Simulation summary

## Lu2Y (R-3m)
PET-MAD-S 1.6 (machine-learned potential) results
energy of formation: 0.03 eV per atom

## hexagonal NbMoTe4 (P-6m2, no. 187)
rVV10 results
density of states within about 0.2 eV of the Fermi level: 0.551 states/eV per atom

## BaCdF4 (R-3m)
DFT-PBEsol results
remark: without LO-TO splitting
top optical phonon: 337 cm⁻¹

## cubic Sn2ZrPbO6 (Fm-3m, no. 225)
MACE-MPA-0 (machine-learned potential) results
lowest optical phonon at the zone centre (negative if imaginary): -231.9 cm⁻¹